{"compound": "Pd5Sn intermetallic", "system": "(110)-cut slab, about 9 Å thick ({111} on the underlying cubic axes), with Ni for the outermost Pd", "method": "r2SCAN", "density of states N(E) averaged over approximately E_F ± 0.2 eV [states/eV per atom]": 0.771, "degree of spin polarisation around E_F [%]": -46.65, "largest on-site spin moment [μ_B]": 1.028}
{"compound": "LaCoBN(100) slab", "space_group": "P4/nmm", "system": "12.9 Å film", "method": "HSE06", "density of states N(E) averaged over approximately E_F ± 0.2 eV [states/eV per atom]": 0.193}
{"compound": "HfZrMoIr intermetallic", "space_group": "F-43m", "system": "(110) surface plane, 4.6 Å film", "method": "PBEsol", "density of states N(E) averaged over approximately E_F ± 0.2 eV [states/eV per atom]": 1.013}
{"compound": "InSb2Te4", "space_group": "R-3m", "system": "2D form, 1 layer", "method": "HSE03", "remark": "doubtful", "density of states N(E) averaged over approximately E_F ± 0.2 eV [states/eV per atom]": 0.462}
{"compound": "PtNi2Ga intermetallic", "space_group": "I-4m2", "system": "(100) surface plane, 3.7 Å film", "method": "HSE06", "density of states N(E) averaged over approximately E_F ± 0.2 eV [states/eV per atom]": 0.488}
{"compound": "Mn3Al2B2", "space_group": "Cmmm", "system": "(100) surface, 5.7 Å film", "method": "r2SCAN", "density of states N(E) averaged over approximately E_F ± 0.2 eV [states/eV per atom]": 0.485, "degree of spin polarisation around E_F [%]": -10.05, "largest on-site spin moment [μ_B]": 3.966}
{"compound": "Hf2CuGe", "space_group": "P21/m", "system": "(100) surface, 9.9 Å film", "method": "HSEsol", "density of states N(E) averaged over approximately E_F ± 0.2 eV [states/eV per atom]": 0.376}
{"compound": "FeZn intermetallic", "space_group": "P4/mmm", "method": "r2SCAN", "density of states N(E) averaged over approximately E_F ± 0.2 eV [states/eV per atom]": 0.378, "mean Fermi velocity ⟨v_F⟩ [10⁵ m/s]": 5.864, "degree of spin polarisation around E_F [%]": -36.06, "largest on-site spin moment [μ_B]": 2.632}
{"compound": "TaVW4", "space_group": "P4/mmm", "method": "HSE06", "density of states N(E) averaged over approximately E_F ± 0.2 eV [states/eV per atom]": 0.389}
{"compound": "WSi2C3", "system": "(010)-cut slab, about 14 Å thick (on the ordered crystal's own axes), with Sn for the outermost C", "method": "r2SCAN", "density of states N(E) averaged over approximately E_F ± 0.2 eV [states/eV per atom]": 0.311}
{"compound": "ScVAu4 intermetallic", "space_group": "P4/mmm", "system": "(110) surface plane, 9.7 Å film", "method": "r2SCAN", "density of states N(E) averaged over approximately E_F ± 0.2 eV [states/eV per atom]": 0.511, "largest on-site spin moment [μ_B]": 2.437}
{"compound": "RhPt2B (rhodium platinum boride)", "space_group": "Pmmn", "system": "(100) surface plane, 4.2 Å film", "method": "SG4", "density of states N(E) averaged over approximately E_F ± 0.2 eV [states/eV per atom]": 1.286}
{"compound": "Pt2AuTe3 (platinum gold telluride)", "space_group": "P-3m1", "system": "(0001) surface plane, 10.2 Å film", "method": "optB88-vdW", "density of states N(E) averaged over approximately E_F ± 0.2 eV [states/eV per atom]": 0.307}
{"compound": "Fe5CoNi4 intermetallic", "system": "(110)-cut slab, about 8 Å thick ({310} on the underlying tetragonal axes), with Pd for the outermost Fe", "method": "HSE06", "remark": "doubtful: the cells may be in different spin or electronic states, so their differences needn't come from the stated change", "density of states N(E) averaged over approximately E_F ± 0.2 eV [states/eV per atom]": 0.338, "degree of spin polarisation around E_F [%]": -33.33}
{"compound": "Hf3Sb (hafnium antimonide)", "space_group": "I-4", "system": "(100) surface plane, 11.1 Å film", "method": "HSE03", "density of states N(E) averaged over approximately E_F ± 0.2 eV [states/eV per atom]": 0.500}
{"compound": "Fr3Bi", "space_group": "Fm-3m", "system": "(110) surface, 9.9 Å film", "method": "r2SCAN", "remark": "doubtful", "density of states N(E) averaged over approximately E_F ± 0.2 eV [states/eV per atom]": 0.725}
{"compound": "Nb5Co intermetallic", "space_group": "Cmmm", "system": "(010) surface plane, 13.3 Å film", "method": "LDA", "density of states N(E) averaged over approximately E_F ± 0.2 eV [states/eV per atom]": 1.113}
{"compound": "Sr3PtGa3Ge2 (strontium platinum gallium germanide)", "space_group": "P-62m", "system": "(10-10) surface plane, 18.6 Å film", "method": "HSE12s", "density of states N(E) averaged over approximately E_F ± 0.2 eV [states/eV per atom]": 0.421}
{"compound": "Ni2AuCuSn4", "space_group": "P-3m1", "system": "(10-10) surface, 3.5 Å film", "method": "AM05", "density of states N(E) averaged over approximately E_F ± 0.2 eV [states/eV per atom]": 0.638}
{"compound": "Sc2GaSn3 intermetallic", "space_group": "I4_1/amd", "system": "(001) surface plane, 15.1 Å film", "method": "r²SCAN+D3(BJ)", "density of states N(E) averaged over approximately E_F ± 0.2 eV [states/eV per atom]": 0.482}
{"compound": "BaMg2Ga6 intermetallic", "space_group": "Immm", "method": "TM", "density of states N(E) averaged over approximately E_F ± 0.2 eV [states/eV per atom]": 0.324}
{"compound": "RhTeS2", "space_group": "R-3m", "system": "(11-20) surface, 3.5 Å film", "method": "PBEsol", "remark": "doubtful", "density of states N(E) averaged over approximately E_F ± 0.2 eV [states/eV per atom]": 0.644}
{"compound": "NiS2 (nickel sulfide)", "system": "(100)-cut slab, about 9 Å thick", "method": "r2SCAN", "density of states N(E) averaged over approximately E_F ± 0.2 eV [states/eV per atom]": 0.734}
{"compound": "Ti4IrAu", "space_group": "P4/mmm", "system": "(110) surface, 4.3 Å film", "method": "r²SCAN+SOC", "density of states N(E) averaged over approximately E_F ± 0.2 eV [states/eV per atom]": 1.565}